Calculated properties

When the band of the umbrella of GeH3 bonded to Ge (one mode per cell) at the reacting site before the step GeH3* → GeH* + H2(g) (at the two atoms of one dimer (Ge-GeH3 and Ge-H)) on otherwise H-covered Si(001)-2×1 (2.4 nm² cell) is calculated with r2SCAN+rVV10 (remark: not checked against measurements; this method's intensities are noisy on Si and Ge, and weak ones by twofold or more), the IR intensity per cell from the dynamic dipole normal to the surface is 110 km/mol. When Ni$_\text{i}$ in NiAl in Pm-3m is calculated with r2SCAN + defect scattering theory (remark: not checked against measurements; a host atom left its site as it relaxed), the residual resistivity increase per at.% of defects, dilute limit is 10.0 μΩ cm per at.%. When the gas-phase dissociative ionization e⁻ + GaEt → Ga⁺ + C2H5 + 2 e⁻ is calculated with PBE0-D3(BJ)//ωB97X-D3(BJ) (remark: not checked against measurements), the thermodynamic energy threshold E$_{thr}$ at 0 K is 8.36 eV. When orthorhombic Pca2_1 ZrO$_{2}$ with Y and Sc on 6.25% and 6.25% of the cation sites and compensating V_O on 3.12% of the O sites (zero pressure, one Zr$_{28}$Y$_{2}$Sc$_{2}$O$_{62}$ SQS) is calculated with r²SCAN (remark: not checked against measurements; a more distorted form of the stress-free polar phase is lower), the ε$_{∞}$ (mean) is 4.88. We ran transition-state theory on optB88-vdW//r2SCAN+rVV10 on the reaction O-H* + Mo(C6H6)2 → O-Mo(C6H6)(C6H6·H)* on amorphous Ta$_{2}$O$_{5}$ with 4.7 OH/nm² (A = 1.27 nm², P = 10 Pa) (remark: r2SCAN+rVV10 missed its lab check on sticking probabilities; a lower path may exist; a structure isn't fully relaxed; one patch of a glass that a learned potential made; the slab has a lower form) and found that its log10(forward TOF / s⁻¹) at 250 °C, without the back reaction is 0.0. We ran HSE06 on LiSr$_{2}$Ge$_{3}$ in Fddd (r²SCAN geometry, a < b < c setting) (remark: its Fermi surface is small, so slight doping could change this greatly) and found that its (ρ₀λ)_a, constant mean free path is 196 ×10⁻¹⁶ Ω m², its ρλ along the b axis at constant λ is 109 ×10⁻¹⁶ Ω m², its (ρ₀λ)_c, constant mean free path is 229 ×10⁻¹⁶ Ω m² and its resistivity × mean free path (constant MFP, based on direction-averaged conductivity) is 161 ×10⁻¹⁶ Ω m². We ran DD-r2SCAN on N$_\text{i}$ in bixbyite In$_{2}$O$_{3}$ (ground-state configuration in each charge state) (remark: the supercell may bias an open shell's anisotropy; not checked against measurements) and found that its lowest (most negative or least positive) strain derivative of the formation energy among defect orientations, (001) biaxial tension, charge state +1, Fermi level at the valence band maximum is -136 meV/%, its largest (most positive) strain derivative of the formation energy among defect orientations, (001) biaxial tension, charge state +1, Fermi level at the valence band maximum is -92 meV/%, its minimum ∂E$_{form}$/∂ε over orientations, uniaxial tension along [110] with lateral relaxation, charge state +1, Fermi level at E$_{v}$ is -91 meV/% and its maximum strain derivative of the defect formation energy over orientations, uniaxial tension along [110], charge state +1, Fermi level at the VBM is -3 meV/%. When vacancy-compensated Be-substituted B1-GaN (dopant cation fraction 12.5%, 4.17% of N sites empty) (zero pressure, one Ga$_{42}$Be$_{6}$N$_{46}$ SQS) is calculated with HSE06 on r2SCAN+rVV10 geometries (remark: not checked against measurements), the valence band offset relative to the wurtzite phase (anion-aligned) is 0.15 eV and the LUMO level relative to the wurtzite phase's LUMO, aligned at the anions is 0.32 eV. We ran rev-vdW-DF2//r2SCAN+rVV10 on the reaction OH(surface) + 1/2 Cl2(g) → Cl(surface) + 1/2 O2(g) + 1/2 H2(g) on α-quartz SiO2(0001) with 9.7 geminal silanols per nm², after replacing 6.3 OH per nm² by Cl (1.44 nm² cell) (remark: not checked against measurements) and found that its mean energy of reaction for building up this coverage from zero is 2.02 eV. When Cu$_\text{i}$ in zincblende Si$_{0.5}$Ge$_{0.5}$ (an ordered alloy, charge 0, spin 1/2, about Td symmetry, nucleus: Si with 4 Ge at 2.40 Å, 9.9 Å from the atom with the most spin, mean of 12 alike) is calculated with HSE06 (remark: probably depends on the cell's size; the isotropic part lacks core polarization), the ²⁹Si HFC A$_{xx}$ (principal value of smallest magnitude) is -3.59 MHz, the ²⁹Si A-tensor principal component of second-largest magnitude is -3.77 MHz and the largest-magnitude principal value of the ²⁹Si hyperfine tensor is -4.85 MHz. We ran ωB97M-V//ωB97X-D3(BJ) on the gas-phase dissociation Sn(O)Me → SnO + CH3 (remark: not checked against measurements) and found that its D_0 is 0.63 eV. We ran binary-encounter-Bethe (BEB) theory on Hartree-Fock orbitals with an ωB97M-V threshold on gaseous Ru(allyl)Br(CO)2 (name: (allyl)bromodicarbonylruthenium) (remark: not checked against measurements; Hartree-Fock's electronic state may differ from DFT's) and found that its total electron-impact ionization cross section Q$_{ion}$(10 eV) is 0.401 Å², its total electron-impact ionization cross section Q$_{ion}$(12 eV) is 1.48 Å², its total electron-impact ionization cross section Q$_{ion}$(15 eV) is 3.66 Å², its total electron-impact ionization cross section Q$_{ion}$(20 eV) is 7.50 Å², its total electron-impact ionization cross section Q$_{ion}$(30 eV) is 13.8 Å² and its total electron-impact ionization cross section Q$_{ion}$(50 eV) is 19.3 Å². We ran PBE0-D3(BJ)//ωB97X-D3(BJ) on gaseous MoF3(NH2) (name: amidotrifluoromolybdenum) (remark: not checked against measurements) and found that its vertical ionization potential is 8.73 eV, its adiabatic ionization energy (AIE) is 8.11 eV, its vertical electron affinity (VEA) is 0.46 eV, its electron affinity (adiabatic) is 1.48 eV and its E(neutral) − E(anion) at the anion's equilibrium geometry is 2.54 eV. When a shorted MIM structure with TaN(001) plates and a (001)-oriented Pca2_1 Hf$_{0.5}$Zr$_{0.5}$O$_{2}$ insulator (8 cation planes thick, ordered alloy, rock-salt TaN strained to fit the film, abrupt single-domain model, polarization counted from cubic fluorite, planes counted from the interface that the polarization points away from) is calculated with r2SCAN+rVV10 (remark: not checked against measurements; the electrode is strained by up to 6.9%), the avg. cation Bader charge, cation plane no. 7 is 2.66 e and the avg. cation Bader charge, cation plane no. 8 is 2.44 e. We ran r²SCAN on the V$_\text{Ga}$–O$_\text{As}$ complex in ZB GaAs (charge -2, atom: As with 3 Ga at 2.41 to 2.42 Å, 2.2 Å from the defect) and found that its ground-state Bader charge of As is -0.53 e and its Δq$_{Bader}$(As) relative to the pristine bulk is 0.14 e. We ran r²SCAN on nitrogen incorporated in place of oxygen in an amorphous In-Ga-O network (In-to-Ga ratio of 1 to 2) (original O-site coordination: 1 Ga + 2 In at 1.83, 2.06 and 2.15 Å, respectively) (remark: a learned potential made the glass; not checked against measurements, and a related check on crystals missed; a single hole may be bound too weakly; one site in one model) and found that its effective U of the defect is -0.95 eV.